Computed values

According to HISS, an atomically thin sheet of GaTe (R$\bar{3}$m) (2-layer-thick film) (remark: doubtful: this k-mesh is coarse for a metal) has an ionization energy of 5.6 eV. As measured, GaTe (C2/m) has an ionisation energy of 4.95 eV.
According to r²SCAN, substitutional Sn on the Ga site (Sn$_{\mathrm{Ga}}$) in AgZn$_2$GaSe$_4$ (Pm) (1 out of 4) has a net spin moment of the cell of 0.985 μB and a largest spin moment on one atom of 0.159 μB.
At the r2SCAN+D3(BJ)-ATM level, the tantalum tungsten vanadium sulfide Ta2WVS8 (Pmm2) shows a density of states within about 0.4 eV of the Fermi level of 0.289 states/eV per atom, a spin polarisation near the Fermi level of -15.07 % and a largest spin moment on one atom of 1.320 μB.
According to HSEsol, a (11-20) film of MgSc2Au4In (about 12 Å thick ({110} on the underlying cubic axes), with Ga for the outermost In) has a density of states within about 0.2 eV of the Fermi level of 0.396 states/eV per atom.
At the HSE level, a thin (110)-oriented layer of ScAuZnAl (around 9 angstroms thick, outermost zinc swapped out for lithium) shows a work function of 3.3 eV.
At the PET-OMat-S+D3(BJ) (machine-learned potential) level, MgCuAgTiS$_4$ (I$\bar{4}$) shows a formation energy of -0.9 eV/atom.
According to HSE, CsCuS (Cmcm) has a volume of 35 Å³/atom.
According to r2SCAN+D3(BJ), substitutional Sn on the Se site (Sn$_{\mathrm{Se}}$) (site 1 of 4) in 4Hc-TaSe$_2$ (1 out of 24) has a substitution energy of 2.3 eV.
At the r2SCAN+D3(BJ) level, neutral Zr on the Sb site (Zr$_{\mathrm{Sb}}$) (4-fold site) in Zr$_3$Pt$_4$Sb$_4$ (I$\bar{4}$2m) (33-atom simulation cell, with respect to the elemental phases) shows a formation energy of 1.9 eV.
According to MACE-MPA-0 (machine-learned potential), the (0 0 1) face of NiAl$_{12}$ (Im$\bar{3}$) (11.2 Å thick film) has a surface energy of 0.9 J/m2.
According to TM, the (101) surface of PdAuAl4 (P4/mmm) (10.3 Å film) has a work function of 4.1 eV.
At the r2SCAN+rVV10 level, the (1 0 1) face of RhNi$_4$ (I4/mmm) (10.0 Å thick film) (remark: doubtful: it includes the strain energy of another functional's geometry) shows a surface energy of 2.7 J/m2.
According to r2SCAN+SOC, Zr$_4$SnC$_2$Sb (P$\bar{6}$m2) has a formation energy of -0.9 eV/atom.
According to PET-MAD-S 1.6 (machine-learned potential), CuAg3Hg2Sn2Te8 (C2) has a shear modulus (Hill average) of 12.20 GPa, a Young's modulus (Hill average) of 33.43 GPa, a highest zone-centre vibration of the computed cell of 177.6 cm⁻¹, an energy of mixing from Cu2HgSnTe4 and Ag2HgSnTe4 in the I-42m structure of 1.113 meV/atom, a Poisson's ratio (Hill average) of 0.370 and a longitudinal speed of sound in a polycrystal of 3.036 km/s.
According to GGA-PBEsol, neutral In on the Al site (In$_{\mathrm{Al}}$) in ScInAl (P$\bar{6}$m2) (36-atom supercell) has a density of states within about 0.4 eV of the Fermi level of 0.446 states/eV per atom.
At the r²SCAN level, a neutral Co vacancy (V$_{\mathrm{Co}}$) in CoIn$_2$O$_4$ (Fd$\bar{3}$m) (28-atom supercell) shows a mean outward shift of the defect site's first shell of neighbours of 0.179 Å and a largest shift of a host atom of 0.192 Å.
According to r2SCAN+D3(BJ)-ATM, the (11$\bar{2}$0) face of SrAl$_2$Ge$_2$O$_8$ (P$\bar{3}$) (8.0 Å thick film) has a calculated band gap of 2.2 eV.
According to HSE, La$_4$Y$_4$Sc (I4/mmm) has a density of states within about 0.2 eV of the Fermi level of 1.315 states/eV per atom.
According to r²SCAN, Ba2MoWO6 (Fm-3m) has a formation energy of -2.7 eV/atom.
According to r²SCAN, substitutional Ga on the Mg site (Ga$_{\mathrm{Mg}}$) (next to 3 S and 1 Te) in ordered Mg$_{0.25}$Zn$_{0.75}$S$_{0.5}$Te$_{0.5}$ (P3m1) (1 out of 6) has a lattice constant a of 4.125 Å, a lattice constant c of 27.07 Å, a mean distance from the doped site to its 4 nearest neighbours of 2.592 Å and a change in volume per atom of 0.284 %.
According to SCAN+rVV10, ordered Ag$_2$Zn$_{0.5}$Cd$_{0.5}$GeSe$_3$Te (Pm) (remark: doubtful: it includes the strain energy of another functional's geometry) has a formation energy of -0.2 eV/atom.
According to DFT-LDA, the (100) surface of Mg2ZnS2Se (Cmc21) (6.0 Å film) has an electron affinity of 3.3 eV.
At the MS-B86bl level, a neutral V-on-Mo antisite in V2MoCr (Fm-3m) (32-atom cell) shows a density of states within about 0.4 eV of the Fermi level of 1.040 states/eV per atom.
At the r²SCAN level, the (100) surface of YPd2Si (Pnma) (10.9 Å film) shows a mean distance to the nearest neighbour of 2.569 Å, a distance between the film's outermost nuclei of 9.543 Å and a shortest distance between two atoms of 2.420 Å.
At the HISS level, antarcticite (CaH$_{12}$O$_6$Cl$_2$) shows a calculated widest gap near the Fermi level of 7.166 eV and a calculated gap between filled and empty levels of 7.166 eV.
According to DFT-LDA, substitutional Br on the Te site (Br$_{\mathrm{Te}}$) in Hf$_3$S$_3$Se$_2$Te (P3m1) (1 out of 4) has a density of states within about 0.4 eV of the Fermi level of 0.250 states/eV per atom.
At the rev-vdW-DF2 level, substitutional P on the Te site (P$_{\mathrm{Te}}$) (site 1 of 4) in GeSc$_2$Te$_4$ (R3m) (doped with 6.25% phosphorus) shows a density of states within about 0.4 eV of the Fermi level of 0.261 states/eV per atom.
At the HISS level, an atomically thin sheet of Nb$_3$TeCl$_7$ (P$\bar{3}$m1) (thickness 1 layer) shows a calculated smallest direct gap of 2.076 eV and a hole mass (harmonic mean over directions) of 5.031 m_e.
At the r2SCAN+D3(BJ) level, an atomically thin sheet of ZrSe$_2$ (R$\bar{3}$m) (3-layer-thick film) shows a cleavage energy of 0.3 J/m2.
At the r²SCAN level, the (1 1 0) face of SrGeN$_2$ (I$\bar{4}$2d) (8.0 Å thick film) shows an electron affinity of 2.0 eV.
According to MACE-MPA-0 (machine-learned potential), Na2LiRhH6 (Fm-3m) has a bulk modulus of 44 GPa.
According to TM, the (11$\bar{2}$0) face of ordered ZnW$_{0.5}$Mo$_{0.5}$N$_2$ (P$\bar{6}$m2) (4.3 Å thick film) (remark: doubtful: it includes the strain energy of another functional's geometry) has a surface energy of 2.9 J/m2.